Compound & Symmetry & System & Theory & Remark & Result \\
\hline
La$_2$Pd$_6$B & R$\bar{3}$m & (0001) face, 20.5 Å thin film & r²SCAN+SOC & - & density of states within about 0.2 eV of the Fermi level 0.326 states/eV per atom \\
HfTa2Nb2C5 & C2/m & neutral C interstitial, 30-atom cell, from the pure elements & SG4 & doubtful: it includes the strain energy of another functional's geometry & formation energy 4.5 eV \\
NbFeB$_4$ & P6/mmm & point defect Cr$_{Fe}$, 1 out of 4 & HISS & - & density of states within about 0.4 eV of the Fermi level 0.158 states/eV per atom; spin polarisation near the Fermi level -6.91 %; net spin moment of the cell 7.24 μB; largest spin moment on one atom 2.417 μB \\
Cd$_2$HgSeTe$_2$ & Cm & (010) face, 9.0 Å thin film & r2SCAN & - & electron affinity 4.1 eV \\
Zr$_4$WZn$_3$ & P4/mmm & point defect Ni$_{Zn}$ (next to 1 W, 5 Zn and 8 Zr), 1 out of 12 & r²SCAN+rVV10 & - & substitution energy 0.3 eV \\
ordered LiAl$_{0.75}$Ga$_{0.25}$Se$_2$ & I$\bar{4}$m2 & - & r2SCAN & - & formation energy -1.2 eV/atom \\
Ba$_2$SrGe$_6$ & Immm & (100) face, 4.7 Å thin film & r2SCAN & - & mean distance to the nearest neighbour 2.609 Å; distance between the film's outermost nuclei 3.251 Å; shortest distance between two atoms 2.345 Å \\
TaWN & P31m & - & r2SCAN & - & lattice constant a 5.202 Å; lattice constant c 4.910 Å; density 16.40 g/cm³; mean distance to the nearest neighbour 2.087 Å; shortest distance between two atoms 2.041 Å \\